| crystal | space group | case | theory | remark | result | measured |
|---|---|---|---|---|---|---|
| TeSO$_4$ | Cc | N$_{\mathrm{O}}$ defect (site 2 of 4), 1-in-16 replacement | r²SCAN | - | net spin moment of the cell 1 μB; largest spin moment on one atom 0.184 μB | - |
| In$_6$P$_5$As | P$\bar{4}$m2 | - | HSE06 | - | calculated widest gap near the Fermi level 1.179 eV; calculated gap between filled and empty levels 1.179 eV | - |
| Cd$_2$OS(110) surface | I$\bar{4}$2d | 5.8 Å thick film | HSE06 | - | ionization energy 6.40 eV | - |
| rock-salt scandium monosulfide | - | Li$_{\mathrm{Sc}}$ defect, 25% Li-doped | WC | - | density of states within about 0.4 eV of the Fermi level 0.292 states/eV per atom | - |
| CaMnF6 | C2/m | (100) surface, 3.9 Å film | HSE06 | - | mean distance to the nearest neighbour 1.852 Å; distance between the film's outermost nuclei 3.446 Å; shortest distance between two atoms 1.755 Å | - |
| Cs$_5$CuO$_2$Te | P4/mmm | - | r²SCAN | - | lattice constant a 5.972 Å; lattice constant c 9.538 Å | - |
| MgCu2In | Fm-3m | (110) surface, 4.4 Å film | PBEsol | - | work function 4.03 eV | - |
| InSn3Te4 | P4/mmm | Ge substituting for Sn (site 1 of 2), 1 in 12 | r2SCAN+SOC | - | density of states within about 0.4 eV of the Fermi level 0.248 states/eV per atom | - |
| In$_4$GeS$_3$(100) surface | Pmmn | 8.3 Å thick film | HISS | doubtful: this k-mesh is coarse for a metal | work function 3.94 eV | - |
| V$_2$Al | I4/mmm | neutral B$_{\mathrm{i}}$ defect, 27-atom supercell | PBEsol | - | density of states within about 0.4 eV of the Fermi level 0.875 states/eV per atom | - |
| ZrTiAu$_6$ | C2/m | - | r²SCAN | - | density of states within about 0.4 eV of the Fermi level 0.595 states/eV per atom | - |
| wurtzite cadmium selenide | - | - | PBEsol | - | energy of formation -0.56 eV/atom | formation enthalpy -136.1 kJ/mol (298 K) |
| Rh$_5$Co$_8$Ni$_3$ | P3m1 | Fe$_{\mathrm{Co}}$ defect (site 4 of 8), 12.5% Fe-doped | HSE06 | - | density of states within about 0.4 eV of the Fermi level 0.438 states/eV per atom; spin polarisation near the Fermi level -28.27 %; net spin moment of the cell 24.14 μB; largest spin moment on one atom 3.392 μB | - |
| InGa$_2$Al$_3$As$_6$ | R3 | P$_{\mathrm{As}}$ defect (site 2 of 4), 1-in-24 replacement | LDA | - | calculated widest gap near the Fermi level 0.816 eV; calculated gap between filled and empty levels 0.816 eV | - |
| BaPt$_2$In(11$\bar{2}$0) surface | P6$_3$/mmc | 11.6 Å thick film | PBEsol | doubtful | density of states within about 0.2 eV of the Fermi level 0.536 states/eV per atom | - |
| Ca$_2$BiSb | R3m | neutral Bi$_{\mathrm{i}}$ defect, 32-atom host supercell, chemical potentials taken from the elemental phases | vdW-DF3-opt2 | doubtful: it includes the strain energy of another functional's geometry | defect formation energy 0.50 eV | - |